First-principles data

bare (110) face of tungsten, reaction Hf(NMe2)4 → Hf(NMe2)3* + NMe2* (Hf(NMe2)4 = tetrakis(dimethylamido)hafnium) at a full inhibitor layer of isopropanol (bound by iPrOH → C3H7O* + ½ H2; 4.0 per nm²), less one molecule per cell,, 1.48 nm² surface unit cell
functional: optB88-vdW//r2SCAN+rVV10
remark: not checked against measurements; the inhibitors move aside, over an unknown barrier
E_TS − E(separated reactants): 0.92 eV
transition-state energy relative to the adsorbed state: 1.79 eV
transition-state destabilization by the inhibitor (positive if raised), inhibited minus uninhibited surface at their respective best sites: 3.88 eV

HfO2, orthorhombic, space group Pbcn (No. 60), on a (111) polar-phase template at +3% epitaxial strain, each phase in its own minimum-energy orientation
functional: HSE06 on r2SCAN+rVV10 geometries
remark: not checked against measurements
ΔE vs. polar Pca21 film: -22.5 meV per formula unit

pair of neutral B and Br atoms in vacuum, lowest state found, E(AB) − E(A) − E(B)
functional: scalar-relativistic PBE0
remark: not checked against measurements
interatomic potential at 0.4 Å: 756.0 eV
interatomic potential at 0.45 Å: 545.7 eV
interatomic potential at 0.5 Å: 401.7 eV
interatomic potential at 0.6 Å: 231.8 eV
interatomic potential at 0.7 Å: 143.5 eV
interatomic potential at 0.8 Å: 91.54 eV

polar orthorhombic ZrO2 (space group 29) with cation-site Al at 6.25% and compensating O vacancies on 1.56% of the O sublattice, (001) film, ε_xx = ε_yy = +1%, single SQS cell (Zr30Al2O63)
functional: r2SCAN+rVV10
remark: not checked against measurements
average low-frequency dielectric constant at constant strain: 29.3
out-of-plane static dielectric constant at fixed strain: 36.4
average high-frequency dielectric constant ε_∞: 4.93
clamped static relative permittivity along a (long axis): 21.2
ε_22(0), electronic plus ionic, at fixed strain: 30.4
polar-axis (c) static dielectric constant, strain-clamped: 36.4

5-layer stack of MoS2 in AbA CaC AbA BaB AcA stacking, site letters run upward through the stack, cations lowercase and anions uppercase
functional: optB86b-vdW
remark: not checked against measurements
interlayer distance between the facing atomic planes of layers 1 and 2 from the bottom: 3.038 Å
interlayer distance between the facing atomic planes of layers 2 and 3 from the bottom: 3.036 Å
interlayer distance between the facing atomic planes of layers 3 and 4 from the bottom: 3.059 Å
interlayer distance between the facing atomic planes of layers 4 and 5 from the bottom: 3.038 Å

amorphous SiO2 film surface with an areal OH density of 4.1/nm², reaction O-H* + HfCp2Me2 → O-Hf(C5H5)2Me* + CH4 (HfCp2Me2 = bis(cyclopentadienyl)dimethylhafnium), 1.45 nm² surface unit cell
functional: HSE06-D3(BJ)//r2SCAN+rVV10
remark: r2SCAN+rVV10 missed its lab check on barriers; a lower path may exist; one patch of a glass that a learned potential made; the slab has a lower form
transition-state energy relative to the adsorbed state: 0.51 eV
E_TS − E(separated reactants): -0.84 eV

a free-standing (110) film of 8 cation layers cut from monoclinic (P21/c) Hf0.5Zr0.5O2, Hf and Zr in alternate planes, with 3 × (O replaced by NH) on each face per 38 Å² cell
functional: r2SCAN on r2SCAN+rVV10 geometries
remark: not checked against measurements; sensitive to the arrangement of H
unsigned vacuum potential jump ΔV_vac between opposite faces: 0.01 eV

gas-phase dissociative electron attachment e⁻ + InMe(dmae) → InMe⁻ + dmae, dmae: 2-dimethylaminoethoxo
functional: ωB97M-V//ωB97X-D3(BJ)
remark: not checked against measurements
thermodynamic threshold (T = 0 K): 2.28 eV

tetragonal (P4mm) PbTiO3(001) sandwiched between short-circuited Pt(001) electrodes, 17 cation planes thick, ending in PbO, fcc Pt strained to fit the film, abrupt single-domain model
functional: r2SCAN+rVV10
remark: not checked against measurements
ratio of the out-of-plane polarization in the middle of the film to that of the bulk: 97 %

the reaction Ru(C6H6)* + O* → Ru(cyclo[CCHCHCHCHCH])* + OH* on Ru(0001)
functional: RPBE//rev-vdW-DF2
remark: this method puts whole depositions too far uphill
reaction energy with each species adsorbed separately: 1.26 eV

wurtzite AlN alloyed with Ca and Hf at 16.7% and 16.7% of the cation sites, respectively, (0001) film, biaxial strain ε = -3%, one Al32Ca8Hf8N48 quasirandom cell, no domain walls
functional: r2SCAN meta-GGA
remark: not checked against measurements
elastic constant C11: 291 GPa
elastic constant C12: 143 GPa
elastic constant C13: 122 GPa
elastic constant C33: 288 GPa
elastic constant C44: 63 GPa

TiN (100), bare, reaction Ru(tmm)(CO)3 → Ru(tmm)(CO)2* + CO* (Ru(tmm)(CO)3 = tricarbonyl(trimethylenemethane)ruthenium) at a full inhibitor layer of 1,2,4-triazole (bound by triazole → C2H2N3* + ½ H2; 5.6 per nm²), 1.78 nm² supercell, gas pressure 10 Pa
functional: transition-state theory on r2SCAN+rVV10
remark: not checked against measurements; from a constrained structure, not a true saddle; with estimated vibrations
log10 of the prefactor of the reaction from the adsorbed state in s⁻¹ at 250 °C: 11.3
log10 of the rate constant from the adsorbed state in s⁻¹ at 250 °C: -28.3

a-InGaZnO4 (cooling rate 270 K/ps), O atom (neighbours In at 2.05 Å (which has 5 O), Zn at 2.09 Å (5 O), In at 2.11 Å (5 O), In at 2.45 Å (6 O)), defect-free quenched configuration #6
functional: r2SCAN ΔSCF
remark: not checked against measurements; a learned potential made the glass
ΔBE(O 1s) relative to the O mean in the defect-free film: -0.47 eV

gaseous SnMe3(NEt2)⁺, doublet, cation of: (diethylamido)trimethyltin
functional: ωB97X-D3(BJ)
stockholder (Hirshfeld) charge on Sn: 0.62 e
net Hirshfeld charge of each methyl (CH3) ligand: -0.03 e
Hirshfeld charge of the diethylamido group: 0.48 e
Hirshfeld N_α − N_β for the Sn atom: 0.02
spin population (Hirshfeld) of each Me ligand: 0.01
net Hirshfeld spin of the N(C2H5)2 fragment: 0.96

substitutional N on the O site in amorphous In-Zn-O (In:Zn = 1:1), charge -1, as a nitride ion, with N bonded to Zn at 1.92 Å, Zn at 1.95 Å, Zn at 2.00 Å, In at 2.09 Å
functional: r2SCAN meta-GGA
remark: a learned potential made the glass
highest defect-mode frequency in the harmonic, fixed-host approximation: 614 cm⁻¹
AIM charge q(N) of that atom: -1.47 e

adsorbate-free Mo (110) facet, surface Mo atom (bonded to H and 10 Mo, and to S of the adsorbate; 0.1 Å above the adsorbate-free surface's top heavy atom) beside reacted BuSH (split into C4H9S (on Mo) and H (on Mo)), at a coverage of 0.89/nm²
functional: r2SCAN ΔSCF on r2SCAN+rVV10 geometries
remark: its lab check passed, but had no case like this; other products may be lower
Fermi-referenced Mo 3d5/2 XPS binding energy calibrated to a single measured peak: 227.82 eV
Mo 3d5/2 binding energy shift relative to the substrate peak: -0.08 eV
initial-state part of BE(Mo 3d5/2) − BE(substrate Mo 3d5/2): -0.01 eV
screening component of the substrate-referenced molybdenum 3d5/2 binding-energy shift: -0.07 eV

reaction SiH3N(CH3)2* → SiH2N(CH3)2* + H* on Co/Si-terminated CoSi(100) precovered with 1.3 iPr-amd per nm², 1.56 nm² cell, iPr-amd: N,N'-diisopropylacetamidinate
functional: harmonic transition-state theory on optB88-vdW//rev-vdW-DF2
remark: the same calculation in rev-vdW-DF2 missed its lab check on clean surfaces' barriers; it may split as it lands; may be too fast, as any rise to the separated fragments isn't counted
log₁₀ of the forward rate constant k_f (s⁻¹) at 200 °C: 12.6
log₁₀ of the forward rate constant k_f (s⁻¹) at 300 °C: 12.7
log₁₀ of the forward rate constant k_f (s⁻¹) at 400 °C: 12.8

CoSi2 (Fm-3m), Ag migration by the vacancy mechanism, on Co's site, paired with a vacancy of Co
functional: optB86b-vdW on r2SCAN geometries
remark: the same calculation in r2SCAN missed its lab check; an upper bound
activation energy for diffusion with a frozen-in vacancy concentration: 2.05 eV

an adlayer of SiCl on Si-terminated Mo3Si(110), 1.35 nm² cell
functional: rev-vdW-DF2
remark: not checked against measurements
coverage-dependent average formation energy per adsorbate, θ = 9.6 nm⁻², relative to SiH4, HCl and H2 in the gas phase: -1.21 eV
coverage-dependent average formation energy per adsorbate, θ = 11.8 nm⁻², relative to SiH4, HCl and H2 in the gas phase: -0.98 eV

baddeleyite (zirconium dioxide), Cl at an interstitial site (Cl_i)
functional: DD-RSH-CAM
remark: a lower state may be missing; a charge may not be stable; this method missed its lab check
(+/0) charge transition level above the VBM: 2.52 eV
(+/0) charge transition level below the CBM: 3.77 eV
(0/-) charge transition level above the VBM: 2.73 eV
(0/-) charge transition level below the CBM: 3.56 eV

gas-phase reaction e + SiH3(NCO) → NCO⁺ + SiH3 + 2e
functional: B2GP-PLYP-D3(BJ)//ωB97X-D3(BJ)
remark: not checked against measurements
thermodynamic threshold (T = 0 K): 16.77 eV

amorphous ZrO2 film on amorphous SiO2, O atom (bonded to 2 Si at 1.63 to 1.64 Å with an angle of 129°; 6.1 Å into the amorphous SiO2 from the interface) in a stack
functional: r2SCAN ΔSCF on HSE06 geometries
remark: atoms' shifts narrowly missed their lab check; one small model of the interface; includes this model's interface dipole
O 1s chemical shift from the average binding energy in the bulk-like region of the amorphous ZrO2: 1.92 eV

Si-Si bond-breaking attack of OH⁻(aq) on the Si(OH)3-SiH3 cluster model of silicon, 1 further explicit water, etchant at 1 mol/L, associative path
functional: LC-ωPBE-D3(BJ)/SMD//B3LYP-D4
remark: this method missed its lab check; the change with temperature is unreliable; with so few waters the separated reactants lie too high, so the etchant seems too reactive
log10 of the Eyring rate constant per bond (s⁻¹) at 80 °C and 1 M etchant: 5.7

wurtzite aluminum nitride (P63mc), N-site Ge (Ge_N), total spin moment of 1 μB in the +4 charge state and 2 μB in the +3 charge state
functional: DD-r2SCAN
remark: one charge is never the lowest (negative U); an unsure charge correction
offset ΔQ of the potential energy curve minima for charge states +4 and +3: 5.37 amu^½ Å
ΔR_max between charge states +4 and +3: 0.56 Å

YCoC2 (Amm2), r2SCAN-relaxed structure, a < b < c
functional: r2SCAN + Boltzmann transport with a constant mean free path
remark: this method missed its lab check; the mean Hall coefficient's sign depends on the scattering that is assumed; the bands' parts of the mean Hall coefficient nearly cancel, so unequal scattering could change even its sign
low-field Hall coefficient R_0 for H ∥ a at T = 295 K: 7.12 ×10⁻¹⁰ m³/C
initial slope dρ_H/dB of the ordinary Hall resistivity for B ∥ b at 295 K (negative if electron-like): 0.882 ×10⁻¹⁰ m³/C
low-field ordinary Hall coeff. (295 K, B ∥ c, n-type negative): -10.6 ×10⁻¹⁰ m³/C
orientation-averaged normal Hall coefficient at 295 K (low field, negative for n-type conduction): -0.854 ×10⁻¹⁰ m³/C

aqueous [GaF3(OH)(H2O)2]⁻ ion, octahedral coordination, spin singlet
functional: B3LYP-D4/C-PCM with no outer waters
distance from the most positive H to its bonded O atom: 0.971 Å
zero-point vibrational energy: 174.9 kJ mol⁻¹
number of atoms coordinated to Ga: 6

the gas-phase dissociation CHF2I → CF2I + H
functional: r2SCAN-D4//ωB97X-D3(BJ)
remark: not checked against measurements
0 K bond dissociation energy: 3.93 eV

amorphous Si3N4 film surface with NH2 and NH site densities of 4.3 and 4.3 nm⁻², respectively, reaction [C5H9O2]* + MoO2Cl2 → Cl* + [C5H9O2]MoO2Cl at a full inhibitor layer of pivalic acid (bound by tBuCOOH + NH2* → C5H9O2* + NH3; 3.4 per nm²), less one molecule per cell,, 1.16 nm² surface unit cell
functional: optB88-vdW//r2SCAN+rVV10
remark: not checked against measurements; from a constrained structure, not a true saddle; its edge-sharing tetrahedra may be unusually reactive; one patch of a glass that a learned potential made; the slab has a lower form
E_TS − E(separated reactants): 0.25 eV
transition-state energy relative to the adsorbed state: 1.36 eV

gaseous CuC11H23N2O in the saturated vapor over solid Cu2(C11H23N2O)2 (C11H23N2O has SMILES CC(C)N=C([N-]C(C)C)OC(C)(C)C), molecular crystal, space group Pbca, Z = 4
functional: rev-vdW-DF2
remark: this method missed its lab check on differences between like compounds; melting and decomposition are ignored; this method overstates metal-organics' vapor pressures, on average over tenfold; this functional's sublimation energies depend on the pseudopotentials
y_i at T_sat(1 Torr): 5.8e-19

interstitial Cu in a-SiCN:H with 21 at.% H, charge state q = 0, lowest-energy site per supercell, averaged over supercells
functional: r2SCAN meta-GGA
remark: the glass is a bond-switching model; charge or spin leaves the guest in some cells; the guest binds to a flaw of the glass in some cells
electrons lost by Cu according to Bader charge analysis: 0.24 e
total magnetization: 1 Bohr magnetons

clean RuAl(110) slab, surface Al atom (bonded to 6 Ru and 3 Al, and to O of the adsorbate; level with the adsorbate-free surface's top heavy atom) beside reacted N2O (split into N2 (on Ru) and O (on Al and Ru)), at a coverage of 1.00/nm²
functional: RPBE ΔSCF on r2SCAN+rVV10 geometries
remark: its lab check passed, but had no case like this; other products may be lower
Al 2p3/2 binding energy shift relative to the substrate peak: 0.43 eV

gaseous HfCl4(OMe2), name: tetrachloro(dimethyl ether)hafnium
functional: ωB97X-D3(BJ)
length of the shortest bond between central Hf and ligand Cl: 2.334 Å
longest center-to-ligand Hf–Cl distance: 2.361 Å
Hf–O distance: 2.343 Å
smallest angle between two Hf–Cl bonds at the same Hf atom: 96 degrees
largest chlorine–hafnium–chlorine bond angle: 120 degrees
minimum Cl-Hf-O angle: 80 degrees